Calculated properties

* Hf₃CN₂ in Immm: the bands' velocities (r²SCAN, with PBEsol's spin-orbit correction) intraband plasma energy at the r2SCAN level 7.15 eV
* Ti₅B₆ in Cmmm: r2SCAN intraband plasma energy at the r2SCAN level 3.95 eV, r2SCAN resistivity of a square wire of width 8 nm at 300 K 14.7 μΩ-cm, phonon-limited resistivity at 77 K from the Ziman formula (r2SCAN) 0.67 μΩ-cm, Drude relaxation time at 300 K (r2SCAN) 18.6 fs, temperature coefficient of the phonon-limited resistivity at 300 K 0.482 % per K, resistivity ratio of the least conductive to the most conductive direction at the r2SCAN level 3.42
* CaTa₂Ru₃ in P4/mmm: the bands' velocities (r²SCAN, with PBEsol's spin-orbit correction) intraband plasma energy at the r2SCAN level 2.01 eV
* Ni3PdSi4 in P21/m: r2SCAN intraband plasma energy at the r2SCAN level 5.05 eV, r2SCAN resistivity of a square wire of width 8 nm at 300 K 19.3 μΩ-cm, phonon-limited resistivity at 77 K from the Ziman formula (r2SCAN) 1.86 μΩ-cm, Drude relaxation time at 300 K (r2SCAN) 13.6 fs, temperature coefficient of the phonon-limited resistivity at 300 K in r2SCAN 0.380 % per K, resistivity ratio of the least conductive to the most conductive direction at the r2SCAN level 1.33
* Pr2Ir3Al9 in Cmcm: r2SCAN intraband plasma energy at the r2SCAN level 3.19 eV, r2SCAN resistivity of a square wire of width 8 nm at 300 K 47.3 μΩ-cm, ρph(77 K) from Ziman's resistivity formula 4.93 μΩ-cm, Drude relaxation time at 300 K (r2SCAN) 12.9 fs, temperature coefficient of the phonon-limited resistivity at 300 K in r2SCAN 0.382 % per K, resistivity ratio of the least conductive to the most conductive direction at the r2SCAN level 2.55
* Zr₅O₂N₅ in C2/m: r2SCAN intraband plasma energy at the r2SCAN level 2.83 eV, r2SCAN resistivity of a square wire of width 8 nm at 300 K 41.4 μΩ-cm, phonon-limited resistivity at 77 K from the Ziman formula (r2SCAN) 4.70 μΩ-cm, Drude relaxation time at 300 K (r2SCAN) 10.5 fs, temperature coefficient of the phonon-limited resistivity at 300 K in r2SCAN 0.462 % per K, resistivity ratio of the least conductive to the most conductive direction at the r2SCAN level 8.45
* La₂Ni₂Au in Cmmm: r2SCAN intraband plasma energy at the r2SCAN level 4.17 eV, r2SCAN resistivity of a square wire of width 8 nm at 300 K 41.8 μΩ-cm, phonon-limited resistivity at 77 K from the Ziman formula (r2SCAN) 7.40 μΩ-cm, Drude relaxation time at 300 K (r2SCAN) 7.9 fs, temperature coefficient of the phonon-limited resistivity at 300 K in r2SCAN 0.344 % per K, resistivity anisotropy ρ_max/ρ_min 1.27
* Zr6O2N in Pnnm: r2SCAN intraband plasma energy at the r2SCAN level 2.56 eV, r2SCAN resistivity of a square wire of width 8 nm at 300 K 58.1 μΩ-cm, phonon-limited resistivity at 77 K from the Ziman formula (r2SCAN) 7.68 μΩ-cm, Drude relaxation time at 300 K (r2SCAN) 11.0 fs, temperature coefficient of the phonon-limited resistivity at 300 K 0.394 % per K, resistivity ratio of the least conductive to the most conductive direction at the r2SCAN level 2.18
* Y₂IrGa in P2₁/m: r2SCAN intraband plasma energy at the r2SCAN level 3.22 eV, r2SCAN resistivity of a square wire of width 8 nm at 300 K 74.0 μΩ-cm, phonon-limited resistivity at 77 K from the Ziman formula (r2SCAN) 14.26 μΩ-cm, Drude relaxation time at 300 K (r2SCAN) 6.6 fs, temperature coefficient of the phonon-limited resistivity at 300 K in r2SCAN 0.347 % per K, resistivity anisotropy ρ_max/ρ_min 2.01
* Y₃BiSe₂ in P3̄m1: r2SCAN intraband plasma energy at the r2SCAN level 3.50 eV, r2SCAN resistivity of a square wire of width 8 nm at 300 K 71.8 μΩ-cm, phonon-limited resistivity at 77 K from the Ziman formula (r2SCAN) 11.22 μΩ-cm, Drude relaxation time at 300 K (r2SCAN) 6.9 fs, temperature coefficient of the phonon-limited resistivity at 300 K in r2SCAN 0.348 % per K, resistivity anisotropy ρ_max/ρ_min 1.60
* Ti₄GaN₂ in Cmcm: r2SCAN intraband plasma energy at the r2SCAN level 3.07 eV, r2SCAN resistivity of a square wire of width 8 nm at 300 K 26.4 μΩ-cm, phonon-limited resistivity at 77 K from the Ziman formula (r2SCAN) 2.95 μΩ-cm, Drude relaxation time at 300 K (r2SCAN) 14.4 fs, temperature coefficient of the phonon-limited resistivity at 300 K in r2SCAN 0.431 % per K, resistivity ratio of the least conductive to the most conductive direction at the r2SCAN level 4.07
* Ca2Pd2In in C2/c: r2SCAN intraband plasma energy at the r2SCAN level 2.95 eV, r2SCAN resistivity of a square wire of width 8 nm at 300 K 39.5 μΩ-cm, phonon-limited resistivity at 77 K from the Ziman formula (r2SCAN) 3.85 μΩ-cm, Drude relaxation time at 300 K (r2SCAN) 28.1 fs, temperature coefficient of the phonon-limited resistivity at 300 K in r2SCAN 0.349 % per K, resistivity anisotropy ρ_max/ρ_min 2.43
* Hf₆O in R3̄: the bands' velocities (r²SCAN, with PBEsol's spin-orbit correction) intraband plasma energy at the r2SCAN level 2.02 eV
* Ba₃Pd₄Sb₄ in C2/m: the bands' velocities (r²SCAN, with PBEsol's spin-orbit correction) intraband plasma energy at the r2SCAN level 2.87 eV
* DyPd₈P₂ in C2/m: r2SCAN intraband plasma energy at the r2SCAN level 3.52 eV, r2SCAN resistivity of a square wire of width 8 nm at 300 K 48.1 μΩ-cm, phonon-limited resistivity at 77 K from the Ziman formula (r2SCAN) 5.21 μΩ-cm, Drude relaxation time at 300 K (r2SCAN) 14.1 fs, temperature coefficient of the phonon-limited resistivity at 300 K 0.356 % per K, resistivity ratio of the least conductive to the most conductive direction at the r2SCAN level 1.32
* BaThCd₄ in P6/mmm: r2SCAN intraband plasma energy at the r2SCAN level 2.95 eV, r2SCAN resistivity of a square wire of width 8 nm at 300 K 60.9 μΩ-cm, phonon-limited resistivity at 77 K from the Ziman formula (r2SCAN) 12.96 μΩ-cm, Drude relaxation time at 300 K 9.67 fs, temperature coefficient of the phonon-limited resistivity at 300 K in r2SCAN 0.341 % per K, resistivity ratio of the least conductive to the most conductive direction at the r2SCAN level 5.09